tetragonal BiTi2ScO6 [I4mm] by DFT-r2SCAN -> lattice constant a 3.863 Å, lattice constant c 19.82 Å, density 5.003 g/cm³, mean distance to the nearest neighbour 1.959 Å
triclinic PbCdAgCuSe2Te2 [P1] by DFT-r2SCAN -> volume 29.9 Å³ per atom
trigonal Ba2SrTe3 [P-3m1] by DFT-r2SCAN -> hole mass (harmonic mean over directions) 0.414 m_e
monoclinic B6As5Sb [Cm], -1% (001) biaxial strain by DFT-PBEsol -> hole mass (harmonic mean over directions) 0.234 m_e, energy relative to the unstrained cell 2.779 meV/atom, mean in-plane stress, positive in tension -3.103 GPa
tetragonal AlPt2Ti [P4/mmm], -2% (001) biaxial strain by DFT-HSE06 (remark: doubtful) -> energy relative to the unstrained cell 14.59 meV/atom
tetragonal FeCaSrBaS6 [P4_2/mmc] by HISS -> computed band gap 0.00 eV
rhombohedral Zn6HgTe7 [R3m] by DFT-HSE06 -> lattice constant a 4.383 Å, lattice constant c 75.30 Å, density 5.909 g/cm³, mean distance to the nearest neighbour 2.670 Å
orthorhombic RhSbTe [Pmn2_1] by LAK -> computed band gap 0.00 eV
monoclinic AsSb5 [Cm], -0.8% (001) biaxial strain by rev-vdW-DF2 -> density of states within about 0.2 eV of the Fermi level 0.147 states/eV per atom, energy relative to the unstrained cell 0.574 meV/atom, mean in-plane stress, positive in tension -0.348 GPa
trigonal InCuRbF6 [P312] by rev-vdW-DF2 -> computed band gap 0.00 eV
NbMoS4 [R3m] by rVV10 -> density of states within about 0.2 eV of the Fermi level 0.479 states/eV per atom
SrAuIn3 [I4mm] by DFT (LDA) -> density of states within about 0.2 eV of the Fermi level 0.399 states/eV per atom